Calculated properties

r2SCAN+U shifted to the HSE06 gap predicts that monoclinic V2FeO6 in C2/m has a long-wavelength index of refraction of 2.42, an electronic dielectric constant of 5.84, an index of refraction at 589 nm of 2.64, a Δn (long-wavelength limit) of 0.244, a Δn at 589 nm of 0.340 and a direct absorption onset at α = 1 μm⁻¹ of 2.17 eV.